compound; space group; case; method; remark; ΔE_sub [eV]
Hf3Si2; P4/mbm; gold at the silicon position, 1 in 12; LAK; doubtful: it includes the strain energy of another functional's geometry; 1.53
δ-Sb2Te; -; cobalt at the antimony position (site 3 of 3), 1 in 24; hybrid DFT (HSE06); doubtful: it includes the strain energy of another functional's geometry; 2.07
rock salt TiC; -; chlorine at the carbon position, 1 in 27; DFT (r2SCAN); doubtful; 0.48
Hf2GaAs3; P-4m2; aluminum at the gallium position, 1 in 8; SevenNet-l3i5 (machine-learned potential); -; 0.07